Calculated properties

* La$_{2}$AgAu$_{4}$Ga$_{3}$ (P$\bar{4}$m2): r²SCAN field gradient Vzz (La) -4.37 ×10²¹ V/m², field gradient's asymmetry (La) 0.46, quadrupole coupling size (La) 21.8 MHz, highest NQR line (La) 4.56 MHz, field gradient Vzz (Ag) 7.75 ×10²¹ V/m², field gradient's asymmetry (Ag) 0.00
* Tl$_{6}$I$_{5}$F (C2/m): r2SCAN+rVV10 field gradient Vzz (F) 1.80 ×10²¹ V/m², field gradient's asymmetry (F) 0.03
* CaCu$_{5}$In$_{7}$ (Imm2): r²SCAN field gradient Vzz (Ca) 0.33 ×10²¹ V/m², field gradient's asymmetry (Ca) 0.59, quadrupole coupling size (Ca) 0.328 MHz, highest NQR line (Ca) 0.068 MHz
* LaFe3Ga2 (P6/mmm): r²SCAN field gradient Vzz (Ga) -8.58 ×10²¹ V/m², field gradient's asymmetry (Ga) 0.64, quadrupole coupling size (Ga) 35.5 MHz, highest NQR line (Ga) 18.9 MHz
* Eu2GeS4 (P21/m): r²SCAN field gradient Vzz (Ge) -0.90 ×10²¹ V/m², field gradient's asymmetry (Ge) 0.51, quadrupole coupling size (Ge) 4.29 MHz, highest NQR line (Ge) 0.699 MHz
* Y$_{2}$MgZn$_{2}$ (P4/mbm): r²SCAN field gradient Vzz (Y) -4.93 ×10²¹ V/m², field gradient's asymmetry (Y) 0.80, field gradient Vzz (Mg) 1.03 ×10²¹ V/m², field gradient's asymmetry (Mg) 0.00, quadrupole coupling size (Mg) 4.94 MHz, highest NQR line (Mg) 1.48 MHz
* La$_{4}$SnSb$_{2}$Te (I$\bar{4}$m2): r2SCAN+rVV10 field gradient Vzz (Sn) -3.05 ×10²¹ V/m², field gradient's asymmetry (Sn) 0.00, field gradient Vzz (Te) -0.70 ×10²¹ V/m², field gradient's asymmetry (Te) 0.00
* Ti$_{5}$Zn$_{2}$ (C2/m): r²SCAN field gradient Vzz (Zn) 2.01 ×10²¹ V/m², field gradient's asymmetry (Zn) 0.55, quadrupole coupling size (Zn) 5.92 MHz, highest NQR line (Zn) 1.69 MHz